DFT results

Q: What does DFT (r2SCAN) give for B19 TiPt (+4.5% [001] uniaxial strain)?
A: The density of electronic states g(E) within roughly 0.2 eV on either side of the Fermi level is 0.860 states/eV per atom, the average band velocity magnitude at E_F is 3.656 10⁵ m/s, the strain energy per atom is 22.67 meV/atom and the uniaxial stress σ (positive in tension) is 9.791 GPa.